Computed values

Crystal; Symmetry; Functional; Shear modulus [GPa]; Young's modulus [GPa]
Mg8ZnN6; P63/mcm; DFT (r2SCAN); 79; 194
Ca4Bi2O9; P-3c1; DFT (r2SCAN); 50; 131
orthorhombic TiTa4B6; No. 65; DFT (r2SCAN); 235; 556
HfNiGe; Pnma; DFT (PBEsol); 95; 240
monoclinic Ni3RhSi4; No. 6; DFT (r2SCAN); 85; 221
orthorhombic BiO(PO4); No. 19; DFT (r2SCAN); 41; 97
monoclinic K3EuV2O8; No. 11; DFT (r2SCAN); 23; 60
monoclinic Ag2HgSnTe2S2; No. 5; r²SCAN+rVV10; 13; 35
tetragonal Hf2Zr2O; No. 123; DFT (r2SCAN); 78; 196
orthorhombic La2NiO4; No. 64; r²SCAN+U; 70; 181
triclinic Gd3AlO6; No. 2; DFT (r2SCAN); 64; 167
Mg3Ga2Si2; Immm; DFT (r2SCAN); 19; 53
rhombohedral ZrTaC2; No. 166; DFT (r2SCAN); 209; 503
La3As2Te; C2/m; DFT (r2SCAN); 38; 96
rhombohedral Ba3Mo2O9; No. 167; DFT (r2SCAN); 27; 73
orthorhombic UIrSi; No. 62; DFT (r2SCAN); 60; 160
orthorhombic HfFe2Si2; No. 57; DFT (r2SCAN); 104; 260
CaPbTe2; I41/amd; r²SCAN+rVV10; 25; 64
monoclinic Co7Ge3; No. 12; DFT (r2SCAN); 73; 194
orthorhombic LiHgVO4; No. 63; r²SCAN+rVV10; 21; 56
tetragonal CaCu9Ga4; No. 140; DFT (r2SCAN); 26; 73
cubic ScCoGa3; No. 221; DFT (r2SCAN); 63; 158
CrSCl; Pmmn; r²SCAN+rVV10; 29; 69
TbBS3; Pna21; DFT (r2SCAN); 31; 80